Calculated properties

- isolated neutral Pd–Au atom pair, energetically most favorable electronic state identified: scalar-relativistic r2SCAN energy of the next electron configuration found above the lowest at 0.45 Å separation 0.25 eV, energy of the next electron configuration found above the lowest at 0.5 Å separation 0.34 eV, energy of the next electron configuration found above the lowest at 0.8 Å separation 0.89 eV, energy of the next electron configuration found above the lowest at 0.9 Å separation 0.37 eV, energy of the next electron configuration found above the lowest at 1 Å separation 0.12 eV, energy of the next electron configuration found above the lowest at 1.1 Å separation 0.81 eV
- monoclinic ordered Ga₀.₁₂₅Al₀.₈₇₅N (Cm), point defect Niᵢ, alloy with ordered site occupancies: r2SCAN with HSE06 band edges (remark: a lower state may be missing) highest stable charge state 2 e
- bare RuAl(110), surface Ru atom (bonded to 6 Al and 4 Ru, and to Ti of the adsorbate; 0.1 Å below the adsorbate-free surface's top heavy atom) beside reacted TiCl4 (split into Cl3Ti (on Al and Ru) and Cl (on Al and Ru)), coverage 1.00 per nm²: r2SCAN ΔSCF on r2SCAN+rVV10 geometries (remark: its lab check passed, but had no case like this; its calibration, in a metal, may not carry over; other products may be lower) Fermi-referenced Ru 3d5/2 XPS binding energy calibrated to a single measured peak 279.13 eV
- LiNbO3 (R3c), LiNbO3-type structure, in tension along [2-1-10], other stresses relaxed: HSE06 on r2SCAN geometries (remark: on a coarse k-mesh that may miss the band edges) band gap at the r2SCAN maximum stress 4.87 eV
- HfO2 (P42/nmc), Sc on Hf's site: DD-RSH-CAM d_NN(Sc–O) at q = +1 2.00 Å, distance of the Sc atom from the lattice site, charge +1 0.30 Å, d_NN(Sc–O) at q = -1 2.08 Å, distance of the Sc atom from the lattice site, charge -1 0.01 Å
- amorphous indium gallium zinc oxide with an atomic ratio of In:Ga:Zn = 1:3:6, O atom (bonded to 3 Zn; 1.65 Å from the defect) at interstitial H (charge +1; as a hydroxyl; nearest metals Zn at 2.4 Å, Ga at 2.5 Å, Zn at 2.6 Å, Zn at 2.8 Å and Zn at 2.9 Å): HSE06 on r2SCAN geometries (remark: such values missed their lab check; a learned potential made the glass) ¹⁷O QCC (C_Q) 2.73 MHz
- gas-phase dissociative ionization e⁻ + HfCpCl → HfCl⁺ + Cp + 2 e⁻: B2GP-PLYP-D3(BJ)//ωB97X-D3(BJ) (remark: not checked against measurements; a ground state's spin is unsure) thermochemical onset at 0 K 11.73 eV
- the reaction MoO(NH3)(OH)* → MoO(NH2)(OH)* + H* on Mo/N-terminated β-Mo2N(001): r2SCAN+rVV10//rev-vdW-DF2 (remark: this method puts whole depositions too far uphill) reaction energy E_rxn, non-interacting separate adsorbates -0.35 eV
- amorphous indium gallium zinc oxide with an atomic ratio of In:Ga:Zn = 5:1:3, O atom (bonded to 3 In and 1 Zn; 2.67 Å from the defect) at an O vacancy holding two H (charge 0; as two H on metals; the missing O was bonded to 3 In and 1 Zn; nearest metals In at 1.9 Å, In at 2.5 Å, In at 2.5 Å, Zn at 2.6 Å and In at 3.6 Å): r²SCAN (remark: not checked against measurements; a learned potential made the glass; with the core hole its sign may differ) initial-state O 1s core-level binding energy shift relative to the O average in the defect-free film 0.15 eV, O 1s BE shift (initial state only, same atom, defective minus pristine) 0.04 eV
- oxygen vacancy near the interface of germanium (001) with GeO₂, z = 4.9 Å into a-GeO₂ (z = 0 at interface 2), bonding neighbors: 2 Ge: HISS (remark: one site in one model; a metastable level in HSE06; not converged with the cell's size; the same calculation in HSE06 missed its lab check) (+1/0) charge transition level above the Ge VBM 0.22 eV
- amorphous InGaZnO4 (cooled at 270 K/ps), O atom (neighbours Ga at 1.86 Å (which has 4 O), In at 2.04 Å (3 O), Zn at 2.06 Å (4 O); 2.55 Å from the defect) at an O vacancy holding one H (charge 0; as H on metal; the missing O was bonded to 2 In, 1 Ga and 1 Zn; nearest metals Ga at 1.8 Å, Zn at 1.8 Å, In at 2.3 Å, In at 3.5 Å and In at 3.6 Å): HSE06 on r2SCAN geometries (remark: a learned potential made the glass; this form is never the stable one in HSE06) s-orbital spin population in the atom's PAW sphere 0.006 electrons, α minus β p-electron population in the atom's PAW sphere 0.090 electrons
- HfSe₂ bilayer with antiparallel layers shifting laterally from AbC AcB to AbC BaC stacking order, stacking sequence read from the bottom up, capital letters denote anions: optB86b-vdW (remark: not checked against measurements; sensitive to the choice of valence shells) binding energy per area between adjacent layers 21.14 meV Å⁻², sliding activation barrier E_a 12.99 meV per unit cell, E_barrier/A for interlayer sliding 1.079 meV Å⁻², ideal interlayer shear strength 253 MPa
- amorphous ternary oxide containing indium and gallium in a mole ratio of 1 to 5, Ga atom (with a share of the trapped electrons; neighbours O at 1.87, 1.95 and 2.02 Å; nearest metal Ga at 2.56 Å; 1.48 Å from the defect) at an O vacancy (charge 0; the missing O was bonded to 3 Ga; nearest metals Ga at 1.5 Å, Ga at 1.6 Å, Ga at 2.3 Å, In at 3.1 Å and Ga at 3.4 Å): LAK on r2SCAN geometries (remark: such values missed their lab check; a learned potential made the glass; the sign means little, as η is near 1) ⁷¹Ga C_Q 22.7 MHz, η (EFG) 0.88
- Al(CH₃CH(CH₂)CH₃)Cl₂* on Al/Rh-terminated RhAl(110): rev-vdW-DF2 d(Al_ads–Rh_surf), shortest 2.45 Å, minimum Al(ads)-Al(surf) bond distance 2.98 Å, d(Cl_ads–Al_surf), shortest 2.47 Å, d(Cl_ads–Rh_surf), shortest 2.60 Å, Al–C bond distance in the adsorbate 1.98 Å, d(C–C) in the adsorbate 1.53 Å
- AlCl₃ over W(110) half covered by a (2×1) O adlayer in threefold hollows, undissociated, 0.88 molecules/nm²: r2SCAN+rVV10 (remark: not checked against measurements; at best metastable, as a reacted form is lower in r2SCAN+rVV10) ΔE_ads relative to ½ Al₂Cl₆(g) -1.24 eV
- MgCl⁻ formation through loss of neutral NCO in DEA to gaseous MgCl(NCO): CCSD(T)//ωB97X-D3(BJ) (remark: not checked against measurements) thermochemical onset at 0 K 3.20 eV